Relaxed structures from a DFT study of Ni at the Σ7 (0001) twist grain boundary in hcp Ru

They can include metastable forms and reference structures, such as a clean host or a free molecule. Learned potentials proposed many of the starting structures, and made any amorphous part.

A periodic cell (NiRu251), relaxed in r2SCAN with the first 42 atoms held:
252
Lattice="12.3917 0 0 -6.1959 10.7316 0 0 0 25.8435" pbc="T T T"
Ru 8.261 0 1.094
Ru 2.065 3.577 1.094
Ru -4.131 7.154 1.094
Ru 5.596 0.525 1.155
Ru 2.943 1.006 1.155
Ru 0.365 1.547 1.186
Ru 10.049 2.046 1.155
Ru 7.354 2.487 1.186
Ru 4.674 3.119 1.186
Ru -0.6 4.102 1.155
Ru 9.139 4.584 1.155
Ru 6.561 5.124 1.186
Ru 3.853 5.623 1.155
Ru 1.158 6.065 1.186
Ru -1.523 6.697 1.186
Ru 5.596 7.679 1.155
Ru 2.943 8.161 1.155
Ru 0.365 8.702 1.186
Ru -2.343 9.2 1.155
Ru -5.039 9.642 1.186
Ru 4.674 10.274 1.186
Ru 4.131 0 24.749
Ru 6.796 0.525 24.688
Ru 9.449 1.006 24.688
Ru -0.365 1.547 24.658
Ru 2.343 2.046 24.688
Ru 5.038 2.487 24.658
Ru 7.718 3.119 24.658
Ru -2.065 3.577 24.749
Ru 0.6 4.102 24.688
Ru 3.253 4.584 24.688
Ru 5.831 5.124 24.658
Ru 8.539 5.623 24.688
Ru -1.158 6.065 24.658
Ru 1.522 6.697 24.658
Ru 4.131 7.154 24.749
Ru 6.796 7.679 24.688
Ru -2.943 8.161 24.688
Ru -0.365 8.702 24.658
Ru 2.343 9.2 24.688
Ru 5.038 9.642 24.658
Ru -4.674 10.274 24.658
Ru 4.133 0 3.3
Ru 1.488 0.495 3.256
Ru 11.222 1.04 3.256
Ru 8.566 1.528 3.258
Ru 5.883 2.044 3.256
Ru 3.238 2.552 3.257
Ru 0.593 3.076 3.255
Ru -2.064 3.578 3.299
Ru 7.685 4.072 3.257
Ru 5.027 4.617 3.256
Ru 2.37 5.105 3.255
Ru -0.312 5.621 3.261
Ru -2.957 6.128 3.256
Ru 6.79 6.653 3.257
Ru 4.133 7.155 3.3
Ru 1.487 7.649 3.253
Ru -1.169 8.194 3.253
Ru -3.826 8.682 3.258
Ru 5.883 9.198 3.256
Ru 3.238 9.706 3.257
Ru 0.593 10.23 3.258
Ru 8.267 0 5.366
Ru 5.61 0.508 5.383
Ru 2.959 1.022 5.383
Ru 0.308 1.533 5.394
Ru 10.035 2.047 5.383
Ru 7.379 2.55 5.394
Ru 4.723 3.073 5.394
Ru 2.071 3.577 5.371
Ru -0.587 4.086 5.381
Ru 9.154 4.599 5.391
Ru 6.504 5.111 5.394
Ru 3.841 5.623 5.382
Ru 1.183 6.126 5.391
Ru -1.473 6.651 5.394
Ru -4.125 7.154 5.367
Ru 5.611 7.664 5.382
Ru 2.958 8.177 5.383
Ru 0.307 8.688 5.4
Ru -2.356 9.2 5.383
Ru -5.014 9.704 5.394
Ru 4.723 10.226 5.393
Ru 1.486 0.508 7.533
Ru 11.222 1.027 7.534
Ru 8.565 1.532 7.543
Ru 5.902 2.045 7.53
Ru 3.251 2.557 7.542
Ru 0.593 3.069 7.54
Ru 7.684 4.083 7.535
Ru 5.025 4.607 7.532
Ru 2.371 5.112 7.539
Ru -0.298 5.622 7.533
Ru -2.943 6.137 7.544
Ru 6.796 6.646 7.546
Ru 1.487 7.659 7.527
Ru -1.173 8.18 7.535
Ru -3.827 8.685 7.549
Ru 5.901 9.2 7.534
Ru 3.25 9.71 7.544
Ru 0.598 10.222 7.545
Ru -2.057 3.577 7.56
Ru 4.139 7.158 7.561
Ru -2.058 10.729 7.561
Ru 8.27 0.003 9.626
Ru 2.071 3.579 9.621
Ru 1.171 6.112 9.647
Ru -4.119 7.154 9.629
Ru 5.614 0.503 9.665
Ru 2.973 1.028 9.666
Ru 0.324 1.539 9.667
Ru 10.039 2.051 9.668
Ru 7.378 2.539 9.668
Ru 4.72 3.085 9.667
Ru -0.579 4.095 9.659
Ru 9.171 4.607 9.675
Ru 6.519 5.109 9.67
Ru 3.838 5.631 9.665
Ru -1.463 6.648 9.678
Ru 5.619 7.654 9.671
Ru 2.968 8.18 9.668
Ru 0.326 8.684 9.671
Ru -2.358 9.201 9.674
Ru -5.016 9.698 9.674
Ru 4.717 10.235 9.671
Ru 1.529 0.482 11.734
Ru 11.254 1.092 11.739
Ru 5.844 2.034 11.735
Ru 7.733 4.031 11.74
Ru 5.032 4.674 11.736
Ni -0.318 5.615 11.696
Ru 1.523 7.593 11.735
Ru -1.145 8.24 11.748
Ru 5.841 9.185 11.741
Ru 8.57 1.549 11.765
Ru 3.267 2.584 11.766
Ru 0.608 3.059 11.773
Ru -2.062 3.571 11.836
Ru 2.335 5.113 11.759
Ru -2.922 6.149 11.78
Ru 6.828 6.621 11.774
Ru 4.134 7.164 11.833
Ru -3.846 8.687 11.771
Ru 3.253 9.711 11.767
Ru 0.601 10.209 11.768
Ru -2.044 10.711 11.828
Ru 8.253 0 14.011
Ru 2.061 3.576 14.004
Ru 8.256 7.151 14.02
Ru 10.858 0.454 14.106
Ru 1.146 1.082 14.114
Ru 3.838 1.53 14.075
Ru 6.547 2.029 14.111
Ru 9.129 2.573 14.082
Ru -0.613 3.047 14.066
Ru 4.664 4.031 14.105
Ru 7.336 4.667 14.105
Ru -2.359 5.113 14.079
Ru 0.325 5.607 14.066
Ru 2.931 6.144 14.065
Ru 5.585 6.628 14.075
Ru -1.541 7.604 14.103
Ru 1.145 8.244 14.098
Ru 3.844 8.686 14.08
Ru 6.551 9.185 14.113
Ru -3.266 9.729 14.079
Ru -0.607 10.205 14.077
Ru 1.467 6.652 16.149
Ru 4.122 0 16.219
Ru 6.78 0.5 16.178
Ru 9.423 1.025 16.178
Ru -0.324 1.536 16.175
Ru 2.358 2.052 16.175
Ru 5.015 2.536 16.174
Ru 7.672 3.082 16.177
Ru 10.319 3.576 16.22
Ru 0.58 4.083 16.159
Ru 3.227 4.603 16.172
Ru 5.871 5.11 16.177
Ru 8.554 5.626 16.178
Ru -1.179 6.112 16.166
Ru 4.12 7.152 16.216
Ru 6.777 7.654 16.179
Ru -2.968 8.181 16.179
Ru -0.324 8.688 16.175
Ru 2.358 9.202 16.172
Ru 5.016 9.693 16.178
Ru -4.719 10.236 16.181
Ru 10.905 0.505 18.313
Ru 1.169 1.028 18.313
Ru 3.826 1.53 18.302
Ru 6.489 2.043 18.313
Ru 9.141 2.553 18.302
Ru -0.596 3.069 18.299
Ru 2.055 3.579 18.279
Ru 4.708 4.082 18.312
Ru 7.364 4.604 18.314
Ru -2.368 5.108 18.301
Ru 0.293 5.619 18.308
Ru 2.94 6.131 18.295
Ru 5.595 6.644 18.301
Ru 8.253 7.153 18.285
Ru -1.486 7.657 18.31
Ru 1.17 8.176 18.306
Ru 3.825 8.684 18.3
Ru 6.489 9.197 18.314
Ru -3.25 9.708 18.303
Ru -0.599 10.221 18.301
Ru 2.057 10.729 18.284
Ru 5.014 2.549 20.45
Ru -1.181 6.126 20.449
Ru 1.473 6.648 20.447
Ru 4.126 0 20.479
Ru 6.783 0.509 20.462
Ru 9.434 1.022 20.462
Ru -0.306 1.534 20.45
Ru 2.357 2.047 20.46
Ru 7.67 3.071 20.451
Ru 10.322 3.577 20.478
Ru 0.586 4.087 20.461
Ru 3.238 4.6 20.46
Ru 5.889 5.11 20.45
Ru 8.553 5.623 20.462
Ru 4.125 7.153 20.477
Ru 6.782 7.663 20.462
Ru -2.957 8.176 20.462
Ru -0.306 8.687 20.45
Ru 2.356 9.199 20.46
Ru 5.014 9.703 20.451
Ru -4.722 10.226 20.451
Ru 8.258 -0.001 22.545
Ru 2.062 3.577 22.543
Ru 8.258 7.154 22.545
Ru 10.903 0.494 22.588
Ru 1.168 1.039 22.588
Ru 3.824 1.526 22.587
Ru 6.507 2.042 22.588
Ru 9.152 2.55 22.587
Ru -0.594 3.075 22.586
Ru 4.707 4.071 22.588
Ru 7.364 4.615 22.588
Ru -2.371 5.104 22.587
Ru 0.312 5.62 22.589
Ru 2.956 6.128 22.586
Ru 5.601 6.652 22.587
Ru -1.488 7.648 22.587
Ru 1.168 8.192 22.588
Ru 3.824 8.68 22.586
Ru 6.507 9.197 22.588
Ru -3.24 9.705 22.587
Ru -0.595 10.23 22.587

A periodic cell (NiRu251), relaxed in r2SCAN with the first 42 atoms held:
252
Lattice="12.3917 0 0 -6.1959 10.7316 0 0 0 25.8435" pbc="T T T"
Ru 8.261 0 1.094
Ru 2.065 3.577 1.094
Ru -4.131 7.154 1.094
Ru 5.596 0.525 1.155
Ru 2.943 1.006 1.155
Ru 0.365 1.547 1.186
Ru 10.049 2.046 1.155
Ru 7.354 2.487 1.186
Ru 4.674 3.119 1.186
Ru -0.6 4.102 1.155
Ru 9.139 4.584 1.155
Ru 6.561 5.124 1.186
Ru 3.853 5.623 1.155
Ru 1.158 6.065 1.186
Ru -1.523 6.697 1.186
Ru 5.596 7.679 1.155
Ru 2.943 8.161 1.155
Ru 0.365 8.702 1.186
Ru -2.343 9.2 1.155
Ru -5.039 9.642 1.186
Ru 4.674 10.274 1.186
Ru 4.131 0 24.749
Ru 6.796 0.525 24.688
Ru 9.449 1.006 24.688
Ru -0.365 1.547 24.658
Ru 2.343 2.046 24.688
Ru 5.038 2.487 24.658
Ru 7.718 3.119 24.658
Ru -2.065 3.577 24.749
Ru 0.6 4.102 24.688
Ru 3.253 4.584 24.688
Ru 5.831 5.124 24.658
Ru 8.539 5.623 24.688
Ru -1.158 6.065 24.658
Ru 1.522 6.697 24.658
Ru 4.131 7.154 24.749
Ru 6.796 7.679 24.688
Ru -2.943 8.161 24.688
Ru -0.365 8.702 24.658
Ru 2.343 9.2 24.688
Ru 5.038 9.642 24.658
Ru -4.674 10.274 24.658
Ru 4.128 0.001 3.301
Ru 1.485 0.494 3.254
Ru 11.219 1.04 3.254
Ru 8.564 1.528 3.259
Ru 5.88 2.044 3.256
Ru 3.235 2.551 3.255
Ru 0.59 3.076 3.263
Ru -2.066 3.577 3.299
Ru 7.681 4.071 3.256
Ru 5.024 4.617 3.256
Ru 2.367 5.104 3.256
Ru -0.316 5.621 3.254
Ru -2.961 6.129 3.257
Ru 6.786 6.653 3.257
Ru 4.129 7.154 3.301
Ru 1.485 7.648 3.257
Ru -1.172 8.194 3.257
Ru -3.83 8.682 3.258
Ru 5.88 9.198 3.256
Ru 3.235 9.706 3.258
Ru 0.59 10.23 3.258
Ru 8.261 0 5.367
Ru 5.604 0.509 5.383
Ru 2.952 1.022 5.39
Ru 0.301 1.533 5.391
Ru 10.029 2.046 5.391
Ru 7.372 2.549 5.394
Ru 4.716 3.071 5.394
Ru 2.065 3.577 5.366
Ru -0.592 4.086 5.381
Ru 9.148 4.599 5.382
Ru 6.497 5.11 5.394
Ru 3.832 5.623 5.383
Ru 1.176 6.126 5.4
Ru -1.479 6.649 5.394
Ru 8.259 7.154 5.366
Ru 5.604 7.662 5.382
Ru 2.951 8.176 5.384
Ru 0.301 8.687 5.395
Ru -2.363 9.2 5.383
Ru -5.02 9.704 5.394
Ru 4.716 10.226 5.394
Ru 1.471 0.506 7.533
Ru 11.214 1.027 7.529
Ru 8.554 1.531 7.545
Ru 5.889 2.044 7.533
Ru 3.24 2.559 7.543
Ru 0.588 3.067 7.543
Ru 7.672 4.082 7.532
Ru 5.015 4.605 7.534
Ru 2.361 5.104 7.546
Ru -0.307 5.618 7.536
Ru -2.956 6.133 7.545
Ru 6.784 6.645 7.544
Ru 1.475 7.657 7.535
Ru -1.18 8.18 7.533
Ru -3.837 8.687 7.544
Ru 5.891 9.198 7.534
Ru 3.241 9.71 7.545
Ru 0.588 10.222 7.542
Ru 4.127 -0.001 7.562
Ru -2.067 3.581 7.561
Ru 4.125 7.154 7.561
Ru 2.047 3.567 9.63
Ru 8.256 7.159 9.624
Ru 2.063 10.73 9.625
Ru 5.602 0.5 9.669
Ru 2.953 1.025 9.67
Ru 0.316 1.549 9.662
Ru 10.023 2.051 9.67
Ru 7.36 2.535 9.673
Ru 4.706 3.083 9.671
Ru -0.584 4.063 9.666
Ru 9.152 4.605 9.665
Ru 6.512 5.107 9.671
Ru 3.824 5.625 9.667
Ru 1.166 6.108 9.672
Ru -1.49 6.658 9.672
Ru 5.598 7.651 9.668
Ru 2.958 8.183 9.672
Ru 0.313 8.687 9.669
Ru -2.368 9.201 9.668
Ru -5.029 9.693 9.666
Ru 4.713 10.24 9.67
Ru 1.513 0.458 11.742
Ru 11.251 1.115 11.745
Ru 5.803 2.029 11.745
Ru 7.737 4.029 11.741
Ru 5.033 4.671 11.738
Ru -0.374 5.595 11.742
Ru 1.515 7.606 11.739
Ru -1.155 8.224 11.738
Ru 5.833 9.183 11.736
Ru 4.128 0.001 11.83
Ru 8.533 1.525 11.769
Ru 3.246 2.566 11.767
Ni 0.62 3.057 11.762
Ru 10.32 3.578 11.821
Ru 2.339 5.096 11.769
Ru -2.953 6.146 11.764
Ru 6.795 6.627 11.767
Ru 4.113 7.138 11.829
Ru -3.866 8.699 11.769
Ru 3.267 9.747 11.768
Ru 0.597 10.205 11.769
Ru -0.588 3.058 14.042
Ru 2.062 3.589 14.014
Ru -4.13 7.156 14.015
Ru 2.068 10.729 14.016
Ru 10.871 0.457 14.101
Ru 1.159 1.085 14.093
Ru 3.857 1.531 14.076
Ru 6.571 2.029 14.106
Ru 9.142 2.572 14.072
Ru 4.681 4.032 14.104
Ru 7.351 4.669 14.105
Ru -2.338 5.111 14.071
Ru 0.37 5.611 14.101
Ru 2.943 6.146 14.077
Ru 5.597 6.629 14.076
Ru -1.519 7.616 14.112
Ru 1.156 8.246 14.108
Ru 3.853 8.686 14.076
Ru 6.563 9.182 14.107
Ru -3.246 9.722 14.079
Ru -0.598 10.206 14.081
Ru 4.134 0.001 16.22
Ru 6.791 0.502 16.178
Ru 9.436 1.025 16.174
Ru -0.31 1.536 16.165
Ru 2.369 2.049 16.173
Ru 5.03 2.538 16.175
Ru 7.686 3.084 16.174
Ru -2.052 3.575 16.199
Ru 0.594 4.075 16.166
Ru 3.237 4.598 16.167
Ru 5.883 5.111 16.176
Ru 8.567 5.626 16.173
Ru -1.168 6.117 16.176
Ru 1.488 6.661 16.176
Ru 4.133 7.154 16.218
Ru 6.79 7.654 16.177
Ru -2.957 8.18 16.179
Ru -0.312 8.689 16.178
Ru 2.372 9.204 16.177
Ru 5.027 9.692 16.174
Ru -4.709 10.241 16.169
Ru 8.264 0 18.284
Ru 10.917 0.506 18.308
Ru 1.177 1.028 18.309
Ru 3.834 1.532 18.3
Ru 6.5 2.043 18.313
Ru 9.153 2.556 18.297
Ru -0.589 3.067 18.297
Ru 2.065 3.577 18.282
Ru 4.718 4.082 18.312
Ru 7.375 4.604 18.312
Ru -2.36 5.105 18.295
Ru 0.304 5.618 18.305
Ru 2.954 6.13 18.298
Ru 5.606 6.644 18.302
Ru -4.129 7.153 18.285
Ru -1.478 7.659 18.314
Ru 1.179 8.182 18.313
Ru 3.836 8.684 18.302
Ru 6.499 9.198 18.311
Ru -3.242 9.709 18.3
Ru -0.59 10.222 18.303
Ru 7.677 3.072 20.449
Ru 5.02 9.704 20.449
Ru -4.716 10.227 20.449
Ru 4.131 0 20.478
Ru 6.789 0.509 20.461
Ru 9.441 1.023 20.46
Ru -0.3 1.534 20.45
Ru 2.363 2.046 20.461
Ru 5.02 2.55 20.451
Ru -2.063 3.577 20.476
Ru 0.592 4.086 20.46
Ru 3.244 4.6 20.461
Ru 5.896 5.11 20.45
Ru 8.56 5.623 20.461
Ru -1.175 6.126 20.45
Ru 1.48 6.648 20.451
Ru 4.131 7.154 20.478
Ru 6.788 7.663 20.461
Ru -2.952 8.177 20.462
Ru -0.3 8.687 20.451
Ru 2.363 9.2 20.461
Ru 8.261 0 22.544
Ru 2.065 3.577 22.546
Ru -4.131 7.154 22.545
Ru 10.906 0.494 22.587
Ru 1.171 1.038 22.588
Ru 3.827 1.526 22.586
Ru 6.51 2.043 22.588
Ru 9.155 2.551 22.586
Ru -0.592 3.076 22.587
Ru 4.71 4.071 22.588
Ru 7.367 4.615 22.588
Ru -2.369 5.103 22.586
Ru 0.314 5.62 22.588
Ru 2.959 6.128 22.587
Ru 5.605 6.652 22.586
Ru -1.486 7.648 22.588
Ru 1.171 8.193 22.589
Ru 3.828 8.681 22.587
Ru 6.51 9.197 22.588
Ru -3.237 9.705 22.587
Ru -0.592 10.23 22.587

A periodic cell (NiRu251), relaxed in r2SCAN with the first 42 atoms held:
252
Lattice="12.3917 0 0 -6.1959 10.7316 0 0 0 25.8435" pbc="T T T"
Ru 8.261 0 1.094
Ru 2.065 3.577 1.094
Ru -4.131 7.154 1.094
Ru 5.596 0.525 1.155
Ru 2.943 1.006 1.155
Ru 0.365 1.547 1.186
Ru 10.049 2.046 1.155
Ru 7.354 2.487 1.186
Ru 4.674 3.119 1.186
Ru -0.6 4.102 1.155
Ru 9.139 4.584 1.155
Ru 6.561 5.124 1.186
Ru 3.853 5.623 1.155
Ru 1.158 6.065 1.186
Ru -1.523 6.697 1.186
Ru 5.596 7.679 1.155
Ru 2.943 8.161 1.155
Ru 0.365 8.702 1.186
Ru -2.343 9.2 1.155
Ru -5.039 9.642 1.186
Ru 4.674 10.274 1.186
Ru 4.131 0 24.749
Ru 6.796 0.525 24.688
Ru 9.449 1.006 24.688
Ru -0.365 1.547 24.658
Ru 2.343 2.046 24.688
Ru 5.038 2.487 24.658
Ru 7.718 3.119 24.658
Ru -2.065 3.577 24.749
Ru 0.6 4.102 24.688
Ru 3.253 4.584 24.688
Ru 5.831 5.124 24.658
Ru 8.539 5.623 24.688
Ru -1.158 6.065 24.658
Ru 1.522 6.697 24.658
Ru 4.131 7.154 24.749
Ru 6.796 7.679 24.688
Ru -2.943 8.161 24.688
Ru -0.365 8.702 24.658
Ru 2.343 9.2 24.688
Ru 5.038 9.642 24.658
Ru -4.674 10.274 24.658
Ru 4.129 0.001 3.3
Ru 1.484 0.495 3.263
Ru 11.221 1.04 3.256
Ru 8.563 1.527 3.257
Ru 5.88 2.045 3.256
Ru 3.235 2.552 3.255
Ru 0.591 3.077 3.256
Ru -2.065 3.578 3.3
Ru 7.681 4.072 3.256
Ru 5.025 4.616 3.263
Ru 2.367 5.104 3.256
Ru -0.315 5.622 3.263
Ru -2.96 6.129 3.257
Ru 6.786 6.653 3.257
Ru 4.13 7.154 3.3
Ru 1.485 7.648 3.255
Ru -1.172 8.194 3.256
Ru -3.829 8.683 3.257
Ru 5.88 9.198 3.256
Ru 3.235 9.707 3.256
Ru 0.591 10.231 3.257
Ru 8.261 0 5.365
Ru 5.606 0.509 5.384
Ru 2.955 1.024 5.385
Ru 0.298 1.537 5.395
Ru 10.029 2.046 5.384
Ru 7.37 2.55 5.393
Ru 4.716 3.067 5.395
Ru 2.065 3.577 5.369
Ru -0.591 4.084 5.384
Ru 9.151 4.6 5.381
Ru 6.496 5.11 5.396
Ru 3.832 5.625 5.384
Ru 1.181 6.128 5.395
Ru -1.478 6.649 5.396
Ru -4.131 7.155 5.364
Ru 5.604 7.662 5.381
Ru 2.952 8.178 5.384
Ru 0.302 8.686 5.393
Ru -2.363 9.203 5.381
Ru -5.019 9.705 5.396
Ru 4.718 10.228 5.393
Ru 1.475 0.507 7.535
Ru 11.212 1.03 7.532
Ru 8.55 1.534 7.544
Ru 5.891 2.043 7.532
Ru 3.225 2.57 7.531
Ru 0.61 3.076 7.531
Ru 7.677 4.084 7.531
Ru 5.018 4.604 7.535
Ru 2.355 5.088 7.531
Ru -0.302 5.623 7.535
Ru -2.955 6.133 7.541
Ru 6.786 6.646 7.541
Ru 1.479 7.66 7.532
Ru -1.181 8.186 7.531
Ru -3.836 8.686 7.541
Ru 5.891 9.195 7.531
Ru 3.246 9.714 7.544
Ru 0.59 10.217 7.544
Ru 4.129 0.003 7.559
Ru -2.065 3.576 7.559
Ru 4.126 7.155 7.559
Ru 8.26 0.001 9.623
Ni 2.064 3.578 9.614
Ru -4.132 7.155 9.624
Ru 5.604 0.502 9.667
Ru 2.952 1.038 9.664
Ru 0.321 1.549 9.666
Ru 10.022 2.05 9.666
Ru 7.351 2.542 9.668
Ru 4.692 3.083 9.666
Ru -0.579 4.079 9.664
Ru 9.17 4.602 9.665
Ru 6.513 5.111 9.666
Ru 3.82 5.616 9.663
Ru 1.178 6.101 9.666
Ru -1.489 6.664 9.666
Ru 5.594 7.643 9.665
Ru 2.958 8.181 9.667
Ru 0.317 8.674 9.668
Ru -2.376 9.219 9.665
Ru -5.028 9.689 9.666
Ru 4.719 10.248 9.668
Ru 1.518 0.452 11.73
Ru 11.237 1.096 11.737
Ru 5.821 2.034 11.738
Ru 7.721 4.038 11.733
Ru 5.042 4.669 11.73
Ru -0.372 5.614 11.732
Ru 1.523 7.605 11.737
Ru -1.165 8.248 11.733
Ru 5.828 9.18 11.734
Ru 4.128 0.001 11.824
Ru 8.526 1.532 11.764
Ru 3.225 2.58 11.764
Ru 0.619 3.071 11.763
Ru -2.066 3.579 11.825
Ru 2.346 5.083 11.764
Ru -2.942 6.152 11.767
Ru 6.796 6.626 11.767
Ru 4.129 7.154 11.825
Ru -3.86 8.687 11.767
Ru 3.256 9.734 11.764
Ru 0.603 10.199 11.764
Ru 8.262 0 14.013
Ru 2.067 3.577 14.024
Ru -4.13 7.154 14.015
Ru 10.871 0.452 14.105
Ru 1.161 1.083 14.105
Ru 3.855 1.541 14.052
Ru 6.567 2.03 14.105
Ru 9.14 2.57 14.074
Ru -0.59 3.044 14.053
Ru 4.678 4.039 14.105
Ru 7.354 4.664 14.106
Ru -2.342 5.106 14.076
Ru 0.362 5.606 14.104
Ru 2.935 6.142 14.053
Ru 5.596 6.628 14.076
Ru -1.519 7.611 14.106
Ru 1.155 8.245 14.105
Ru 3.856 8.685 14.073
Ru 6.562 9.184 14.105
Ru -3.25 9.724 14.076
Ru -0.599 10.204 14.074
Ru 4.134 0.001 16.216
Ru 6.788 0.5 16.174
Ru 9.435 1.026 16.174
Ru -0.313 1.534 16.171
Ru 2.373 2.05 16.173
Ru 5.027 2.537 16.171
Ru 7.684 3.082 16.175
Ru -2.063 3.575 16.216
Ru 0.591 4.075 16.173
Ru 3.237 4.605 16.173
Ru 5.882 5.112 16.173
Ru 8.566 5.627 16.176
Ru -1.17 6.113 16.172
Ru 1.487 6.659 16.171
Ru 4.131 7.155 16.216
Ru 6.789 7.655 16.177
Ru -2.958 8.18 16.176
Ru -0.313 8.688 16.175
Ru 2.371 9.204 16.174
Ru 5.027 9.692 16.175
Ru -4.707 10.236 16.172
Ru 8.262 -0.001 18.282
Ru 10.914 0.505 18.312
Ru 1.178 1.027 18.311
Ru 3.835 1.531 18.298
Ru 6.497 2.043 18.311
Ru 9.15 2.553 18.3
Ru -0.59 3.067 18.299
Ru 2.066 3.576 18.283
Ru 4.717 4.082 18.312
Ru 7.374 4.604 18.311
Ru -2.361 5.107 18.301
Ru 0.302 5.62 18.311
Ru 2.953 6.131 18.298
Ru 5.604 6.644 18.302
Ru -4.13 7.154 18.284
Ru -1.479 7.658 18.311
Ru 1.178 8.18 18.311
Ru 3.834 8.684 18.3
Ru 6.499 9.197 18.312
Ru -3.242 9.709 18.301
Ru -0.591 10.222 18.301
Ru 5.895 5.11 20.449
Ru -1.176 6.126 20.449
Ru -4.716 10.226 20.449
Ru 4.131 0 20.478
Ru 6.788 0.509 20.46
Ru 9.44 1.022 20.461
Ru -0.3 1.533 20.45
Ru 2.363 2.046 20.461
Ru 5.02 2.549 20.45
Ru 7.676 3.071 20.45
Ru -2.065 3.576 20.478
Ru 0.592 4.085 20.46
Ru 3.244 4.6 20.461
Ru 8.559 5.623 20.461
Ru 1.479 6.649 20.45
Ru 4.131 7.154 20.478
Ru 6.788 7.663 20.461
Ru -2.952 8.177 20.462
Ru -0.301 8.687 20.45
Ru 2.363 9.2 20.46
Ru 5.02 9.704 20.45
Ru 8.261 -0.001 22.544
Ru 2.065 3.576 22.545
Ru -4.131 7.154 22.545
Ru 10.906 0.494 22.588
Ru 1.171 1.038 22.588
Ru 3.827 1.526 22.586
Ru 6.51 2.043 22.588
Ru 9.155 2.55 22.587
Ru -0.591 3.075 22.586
Ru 4.71 4.071 22.588
Ru 7.366 4.615 22.588
Ru -2.369 5.103 22.587
Ru 0.314 5.619 22.588
Ru 2.959 6.128 22.586
Ru 5.604 6.652 22.587
Ru -1.486 7.648 22.588
Ru 1.17 8.193 22.588
Ru 3.827 8.681 22.587
Ru 6.51 9.197 22.588
Ru -3.237 9.705 22.587
Ru -0.592 10.23 22.586
